LDA gives orthorhombic antipolar Hf0.75Zr0.25O2 (space group No. 61, Pbca) containing lanthanum on 12.5% of its cation sites and charge-balancing oxygen vacancies on 3.12% of its O sites (relaxed lattice parameters and positions (zero stress), one Hf21Zr7La4O62 SQS, no configurational averaging) (remark: not checked against measurements) a shortest edge of the pseudocubic cell of 5.022 Å, a middle edge of the pseudocubic cell of 5.099 Å and a longest edge of the pseudocubic cell of 5.233 Å. LDA gives P42/nmc-phase HfO2 whose cation sites are 3.12% Be and whose O sites are 1.56% vacant, the vacancies compensating the dopant (ε_xx = ε_yy = -2% referred to the polar phase's (111) plane, this phase's own lowest-energy orientation, one SQS realization, Hf31BeO63) (remark: not checked against measurements; the tetragonal cell is distorted, and is tetragonal only on average) a shortest edge of the pseudocubic cell of 5.023 Å, a middle edge of the pseudocubic cell of 5.024 Å and a longest edge of the pseudocubic cell of 5.056 Å. r2SCAN+rVV10 predicts that monoclinic P21/c HfO2 with 12.5% cation-site Sc doping and 3.12% of O sites vacant for charge compensation (ε_xx = ε_yy = 0% referred to the polar phase's (001) plane, this phase's own lowest-energy orientation, one SQS realization, Hf28Sc4O62) (remark: not checked against measurements) has a shortest edge of the pseudocubic cell of 5.030 Å, a middle edge of the pseudocubic cell of 5.204 Å and a longest edge of the pseudocubic cell of 5.262 Å. HSE06 gives (Y, P) co-doped monoclinic Hf0.5Zr0.5O2 (P21/c) with 6.25% Y and 6.25% P on the cation sites (relaxed lattice parameters and positions (zero stress), one Hf14Zr14Y2P2O64 SQS, no configurational averaging) (remark: not checked against measurements) a shortest edge of the pseudocubic cell of 5.167 Å, a middle edge of the pseudocubic cell of 5.192 Å and a longest edge of the pseudocubic cell of 5.381 Å. r2SCAN+rVV10 predicts that HfO2 in the tetragonal P42/nmc phase with 6.25% strontium and 6.25% tungsten substitution on the cation sublattice (relaxed lattice parameters and positions (zero stress), one Hf28Sr2W2O64 SQS, no configurational averaging) (remark: not checked against measurements; the tetragonal cell is distorted, and is tetragonal only on average) has a shortest edge of the pseudocubic cell of 5.113 Å, a middle edge of the pseudocubic cell of 5.127 Å and a longest edge of the pseudocubic cell of 5.149 Å. r2SCAN predicts that antipolar o-ZrO2 (Pbca) with uncompensated V_O on 1.56% of O sites (in-plane lattice fixed to that of the (001)-oriented polar phase under +2% biaxial strain, own lowest-energy orientation, Zr32O63 supercell) (remark: not checked against measurements) has a shortest edge of the pseudocubic cell of 4.962 Å, a middle edge of the pseudocubic cell of 5.174 Å and a longest edge of the pseudocubic cell of 5.390 Å. PBEsol gives monoclinic Hf0.5Zr0.5O2 of space group P21/c doped with Al (6.25% of cation sites) and Ti (3.12% of cation sites), compensated by vacancies on 1.56% of O sites (relaxed lattice parameters and positions (zero stress), one Zr15Hf14Al2TiO63 SQS, no configurational averaging) (remark: not checked against measurements) a shortest edge of the pseudocubic cell of 5.101 Å, a middle edge of the pseudocubic cell of 5.146 Å and a longest edge of the pseudocubic cell of 5.288 Å. PBEsol gives orthorhombic antipolar HfO2 (space group No. 61, Pbca) containing strontium on 6.25% of its cation sites and charge-balancing oxygen vacancies on 3.12% of its O sites (ε_xx = ε_yy = +2% referred to the polar phase's (111) plane, this phase's own lowest-energy orientation, one SQS realization, Hf30Sr2O62) (remark: not checked against measurements) a shortest edge of the pseudocubic cell of 5.060 Å, a middle edge of the pseudocubic cell of 5.139 Å and a longest edge of the pseudocubic cell of 5.283 Å. PBEsol gives polar Pca2₁ Hf0.5Zr0.5O2 containing Zn on 3.12% of cation sites together with compensating O-site vacancies on 1.56% of O sites (ε_xx = ε_yy = 0% referred to the polar phase's (001) plane, this phase's own lowest-energy orientation, one SQS realization, Zr16Hf15ZnO63) (remark: not checked against measurements) a shortest edge of the pseudocubic cell of 5.033 Å, a middle edge of the pseudocubic cell of 5.069 Å and a longest edge of the pseudocubic cell of 5.236 Å. HSE06 predicts that tetragonal (P42/nmc) HfO2 with Mg on 3.12% of the cation sites, compensating vacancies on 1.56% of the O sites and uncompensated vacancies on 1.56% of the O sites (stress-free, one quasi-random Hf31MgO62 cell) (remark: not checked against measurements; the tetragonal cell is distorted, and is tetragonal only on average) has a shortest edge of the pseudocubic cell of 5.061 Å, a middle edge of the pseudocubic cell of 5.061 Å and a longest edge of the pseudocubic cell of 5.172 Å. PBEsol predicts that monoclinic P21/c Hf0.25Zr0.75O2 with 3.12% cation-site Mg doping and 1.56% of O sites vacant for charge compensation (relaxed lattice parameters and positions (zero stress), one Zr24Hf7MgO63 SQS, no configurational averaging) (remark: not checked against measurements) has a shortest edge of the pseudocubic cell of 5.128 Å, a middle edge of the pseudocubic cell of 5.191 Å and a longest edge of the pseudocubic cell of 5.292 Å. HSE06 predicts that tetragonal (P42/nmc) Hf0.5Zr0.5O2 with Ba on 3.12% of the cation sites and Ta on 6.25% of the cation sites (stress-free, one quasi-random Zr15Hf14Ta2BaO64 cell) (remark: not checked against measurements; the tetragonal cell is distorted, and is tetragonal only on average) has a shortest edge of the pseudocubic cell of 5.092 Å, a middle edge of the pseudocubic cell of 5.111 Å and a longest edge of the pseudocubic cell of 5.309 Å.